First-principles data

compound	space group	method	remark	formation energy [eV per atom]
Ba₂Mn₂FeCoP₄	C222, No. 21	PET-OMat-S (machine-learned potential)	-	-0.8
Cu₅ZnAl₂	Cmmm, No. 65	HSE06	doubtful: it includes the strain energy of another functional's geometry	-0.2
Sn3MgSSe3	R3m	HSE06	-	-0.6
Ti₂NiSi₂	P4/mbm, No. 127	r2SCAN-L	-	-0.7